First-principles data

the reaction H2O* + I* → HI* + OH* on Mo/Si-terminated tetragonal MoSi2(110) was studied in r²SCAN+rVV10//rev-vdW-DF2 (remark: the same calculation in rev-vdW-DF2 missed its lab check), where its activation barrier from the separately adsorbed reactants equals 0.93 eV.